First-principles data

Task: estimate the N12 result for Zn2SnTe2Se2 (space group P2) (at 6 GPa) (remark: without LO-TO splitting).
Answer: highest-frequency Γ mode without LO–TO splitting 240 cm⁻¹

Q: What does HISS give for ordered SrMg<sub>0.5</sub>Zn<sub>0.5</sub> (space group P4/mmm, #123) (remark: without LO-TO splitting)?
A: The highest-frequency Γ mode without LO–TO splitting is 159 cm⁻¹.

Task: estimate the MACE-MPA-0 (machine-learned potential) result for Ba2CuAgGe6 (space group Amm2) (remark: without LO-TO splitting).
Answer: highest-frequency Γ mode without LO–TO splitting 172 cm⁻¹

Task: estimate the GGA-PBEsol result for Mg<sub>2</sub>Cd<sub>3</sub>ZnS<sub>6</sub> (space group C222, #21) (remark: without LO-TO splitting).
Answer: highest-frequency Γ mode without LO–TO splitting 358 cm⁻¹

Task: estimate the DFT-LDA result for TiSi2-type titanium digermanide ((001) plane strained biaxially by -0.5%) (remark: without LO-TO splitting).
Answer: highest-frequency Γ mode without LO–TO splitting 322 cm⁻¹

Q: What does PET-OMat-S (machine-learned potential) give for Al<sub>4</sub>NP<sub>2</sub>Sb (space group P3m1, #156) (remark: without LO-TO splitting)?
A: The highest-frequency Γ mode without LO–TO splitting is 684 cm⁻¹.

Q: What does HSE06+D3(BJ) give for ordered LaGa<sub>0.5</sub>Al<sub>0.5</sub> (space group R3m, #160) (remark: without LO-TO splitting)?
A: The highest-frequency Γ mode without LO–TO splitting is 315 cm⁻¹.

Task: estimate the PET-OMat-S (machine-learned potential) result for La<sub>3</sub>YAl<sub>8</sub> (space group P3m1, #156) (remark: without LO-TO splitting).
Answer: highest-frequency Γ mode without LO–TO splitting 320 cm⁻¹

Task: estimate the GGA-PBEsol result for CaC2N2Se2 (space group C2/c) (+2.4% uniaxial strain along [010]) (remark: without LO-TO splitting).
Answer: highest-frequency Γ mode without LO–TO splitting 2021 cm⁻¹

Task: estimate the PET-MAD-S 1.6 (machine-learned potential) result for HgZn<sub>3</sub>SeTe<sub>3</sub> (space group R3m, #160) (remark: without LO-TO splitting).
Answer: highest-frequency Γ mode without LO–TO splitting 211 cm⁻¹

Task: estimate the r²SCAN result for NbRuIrCo (space group Pmmm, #47) (+1.6% biaxial (001) strain at constant perpendicular cell length) (remark: without LO-TO splitting).
Answer: highest-frequency Γ mode without LO–TO splitting 188 cm⁻¹

Q: What does DFT-LDA give for Sn<sub>3</sub>Ge<sub>8</sub>C (space group P3m1, #156) (remark: without LO-TO splitting)?
A: The highest-frequency Γ mode without LO–TO splitting is 611 cm⁻¹.